Computed values

[HSE06] BiSbSTe2, atomically thin sheet, -1% equibiaxial in-plane strain: computed band gap = 1.25 eV
[GW (G0W0 from PBE)] zinc-blende GeC in F-43m, +1% biaxial strain in the (001) plane: computed band gap = 2.09 eV